Heusler Ru$_2$TiAl (Fm$\bar{3}$m) by linear response in PBEsol → electron-phonon interaction constant λ 0.49